r2SCAN meta-GGA run on tetragonal Fe1 La1 Pd1 Si2 (#119) finished: PDOS(EF) of lanthanum 5d orbitals per eV per atom of La = 0.51, PDOS(EF) of lanthanum 4f orbitals per eV per atom of La = 0.044, PDOS(EF) of iron 3d orbitals per eV per atom of Fe = 0.91, PDOS(EF) of palladium 4d orbitals per eV per atom of Pd = 0.15, PDOS(EF) of silicon 3p orbitals per eV per atom of Si = 0.17
r2SCAN meta-GGA run on tetragonal Au2 Pt1 Y3 (#123) finished: PDOS(EF) of yttrium 4d orbitals per eV per atom of Y = 0.69, PDOS(EF) of platinum 5d orbitals per eV per atom of Pt = 0.26, PDOS(EF) of gold 5d orbitals per eV per atom of Au = 0.098
r2SCAN meta-GGA run on tetragonal Pt2 Rh1 Ru1 (#119) finished: PDOS(EF) of ruthenium 4d orbitals per eV per atom of Ru = 1.29, PDOS(EF) of rhodium 4d orbitals per eV per atom of Rh = 1.09, PDOS(EF) of platinum 5d orbitals per eV per atom of Pt = 0.79
r2SCAN meta-GGA run on orthorhombic B6 Ni3 Y2 (#65) finished: PDOS(EF) of yttrium 4d orbitals per eV per atom of Y = 0.43, PDOS(EF) of nickel 3d orbitals per eV per atom of Ni = 0.48, PDOS(EF) of boron 2p orbitals per eV per atom of B = 0.17
r2SCAN meta-GGA run on hexagonal Ca1 Hf1 Mg14 (#187) finished: PDOS(EF) of calcium 3d orbitals per eV per atom of Ca = 0.76, PDOS(EF) of hafnium 5d orbitals per eV per atom of Hf = 2.18
r2SCAN meta-GGA run on tetragonal Ca3 Pd4 Sc1 (#123) finished: PDOS(EF) of calcium 3d orbitals per eV per atom of Ca = 0.30, PDOS(EF) of scandium 3d orbitals per eV per atom of Sc = 0.80, PDOS(EF) of palladium 4d orbitals per eV per atom of Pd = 0.15
r2SCAN meta-GGA run on cubic Hf1 Ir1 Pt1 Zn1 (#216) finished: PDOS(EF) of hafnium 5d orbitals per eV per atom of Hf = 0.47, PDOS(EF) of iridium 5d orbitals per eV per atom of Ir = 0.62, PDOS(EF) of platinum 5d orbitals per eV per atom of Pt = 0.44, PDOS(EF) of zinc 3d orbitals per eV per atom of Zn = 0.007
r2SCAN meta-GGA run on monoclinic Si4 Ta3 Ti2 (#14) finished: PDOS(EF) of titanium 3d orbitals per eV per atom of Ti = 0.73, PDOS(EF) of tantalum 5d orbitals per eV per atom of Ta = 0.41, PDOS(EF) of silicon 3p orbitals per eV per atom of Si = 0.071
r2SCAN meta-GGA run on tetragonal Al2 La1 Pt1 Rh1 (#129) finished: PDOS(EF) of lanthanum 5d orbitals per eV per atom of La = 0.80, PDOS(EF) of lanthanum 4f orbitals per eV per atom of La = 0.075, PDOS(EF) of rhodium 4d orbitals per eV per atom of Rh = 0.21, PDOS(EF) of platinum 5d orbitals per eV per atom of Pt = 0.22, PDOS(EF) of aluminum 3p orbitals per eV per atom of Al = 0.45
r2SCAN meta-GGA run on tetragonal Co3 Ga1 Sc4 (#123) finished: PDOS(EF) of scandium 3d orbitals per eV per atom of Sc = 0.51, PDOS(EF) of cobalt 3d orbitals per eV per atom of Co = 0.28, PDOS(EF) of gallium 4s orbitals per eV per atom of Ga = 0.014, PDOS(EF) of gallium 4p orbitals per eV per atom of Ga = 0.39
r2SCAN+rVV10 run on monoclinic Br4 C1 Cl1 Sc4 (#12) finished: PDOS(EF) of scandium 3d orbitals per eV per atom of Sc = 0.90, PDOS(EF) of carbon 2p orbitals per eV per atom of C = 0.057, PDOS(EF) of bromine 4p orbitals per eV per atom of Br = 0.054, PDOS(EF) of chlorine 3p orbitals per eV per atom of Cl = 0.033
r2SCAN meta-GGA run on tetragonal Ge2 La1 Mg1 (#141) finished: PDOS(EF) of lanthanum 5d orbitals per eV per atom of La = 0.33, PDOS(EF) of lanthanum 4f orbitals per eV per atom of La = 0.096, PDOS(EF) of germanium 4s orbitals per eV per atom of Ge = 0.029, PDOS(EF) of germanium 4p orbitals per eV per atom of Ge = 0.18
r2SCAN+rVV10 run on orthorhombic Ba2 In1 O1 (#63) finished: PDOS(EF) of barium 5d orbitals per eV per atom of Ba = 0.42, PDOS(EF) of indium 5s orbitals per eV per atom of In = 0.025, PDOS(EF) of indium 5p orbitals per eV per atom of In = 0.30, PDOS(EF) of oxygen 2p orbitals per eV per atom of O = 0.017
r2SCAN meta-GGA run on rhombohedral Cu1 Rh3 Y2 (#166) finished: PDOS(EF) of yttrium 4d orbitals per eV per atom of Y = 0.56, PDOS(EF) of rhodium 4d orbitals per eV per atom of Rh = 0.77, PDOS(EF) of copper 3d orbitals per eV per atom of Cu = 0.35
r2SCAN meta-GGA run on tetragonal As1 Ca2 Ge3 Ir4 (#115) finished: PDOS(EF) of calcium 3d orbitals per eV per atom of Ca = 0.33, PDOS(EF) of iridium 5d orbitals per eV per atom of Ir = 0.41, PDOS(EF) of germanium 4s orbitals per eV per atom of Ge = 0.046, PDOS(EF) of germanium 4p orbitals per eV per atom of Ge = 0.27, PDOS(EF) of arsenic 4s orbitals per eV per atom of As = 0.032, PDOS(EF) of arsenic 4p orbitals per eV per atom of As = 0.46
r2SCAN meta-GGA run on Ti6Zn5Al (Cmmm) finished: PDOS(EF) of titanium 3d orbitals per eV per atom of Ti = 1.06, PDOS(EF) of zinc 3d orbitals per eV per atom of Zn = 0.015, PDOS(EF) of aluminum 3p orbitals per eV per atom of Al = 0.18
r2SCAN+rVV10 run on orthorhombic Te5 V1 (#63) finished: PDOS(EF) of vanadium 3d orbitals per eV per atom of V = 0.13, PDOS(EF) of tellurium 5s orbitals per eV per atom of Te = 0.006, PDOS(EF) of tellurium 5p orbitals per eV per atom of Te = 0.10
r2SCAN meta-GGA run on monoclinic C6 Nb1 Ta2 U3 (#12) finished: PDOS(EF) of uranium 6d orbitals per eV per atom of U = 0.22, PDOS(EF) of uranium 5f orbitals per eV per atom of U = 2.09, PDOS(EF) of tantalum 5d orbitals per eV per atom of Ta = 0.26, PDOS(EF) of niobium 4d orbitals per eV per atom of Nb = 0.37, PDOS(EF) of carbon 2p orbitals per eV per atom of C = 0.061
r2SCAN meta-GGA run on tetragonal Au2 Pr1 Si2 (#139) finished: PDOS(EF) of praseodymium 5d orbitals per eV per atom of Pr = 0.39, PDOS(EF) of gold 5d orbitals per eV per atom of Au = 0.078, PDOS(EF) of silicon 3p orbitals per eV per atom of Si = 0.22
r2SCAN meta-GGA run on La3Ni7Ga4 (C2/m) finished: PDOS(EF) of lanthanum 5d orbitals per eV per atom of La = 0.43, PDOS(EF) of lanthanum 4f orbitals per eV per atom of La = 0.075, PDOS(EF) of nickel 3d orbitals per eV per atom of Ni = 0.47, PDOS(EF) of gallium 4s orbitals per eV per atom of Ga = 0.037, PDOS(EF) of gallium 4p orbitals per eV per atom of Ga = 0.43
r2SCAN meta-GGA run on monoclinic Ag1 Ca4 Ru1 (#15) finished: PDOS(EF) of calcium 3d orbitals per eV per atom of Ca = 0.36, PDOS(EF) of ruthenium 4d orbitals per eV per atom of Ru = 0.65, PDOS(EF) of silver 4d orbitals per eV per atom of Ag = 0.019
r2SCAN meta-GGA run on monoclinic As2 S3 Sb1 Sc6 (#12) finished: PDOS(EF) of scandium 3d orbitals per eV per atom of Sc = 0.64, PDOS(EF) of antimony 5s orbitals per eV per atom of Sb = 0.004, PDOS(EF) of antimony 5p orbitals per eV per atom of Sb = 0.13, PDOS(EF) of arsenic 4s orbitals per eV per atom of As = 0.003, PDOS(EF) of arsenic 4p orbitals per eV per atom of As = 0.066, PDOS(EF) of sulfur 3p orbitals per eV per atom of S = 0.051
r2SCAN meta-GGA run on orthorhombic Ga2 In8 Mg1 (#65) finished: PDOS(EF) of indium 5s orbitals per eV per atom of In = 0.12, PDOS(EF) of indium 5p orbitals per eV per atom of In = 0.38, PDOS(EF) of gallium 4s orbitals per eV per atom of Ga = 0.12, PDOS(EF) of gallium 4p orbitals per eV per atom of Ga = 0.33
r2SCAN meta-GGA run on monoclinic Cu6 Fe1 Zn3 (#11) finished: PDOS(EF) of iron 3d orbitals per eV per atom of Fe = 0.95, PDOS(EF) of copper 3d orbitals per eV per atom of Cu = 0.085, PDOS(EF) of zinc 3d orbitals per eV per atom of Zn = 0.009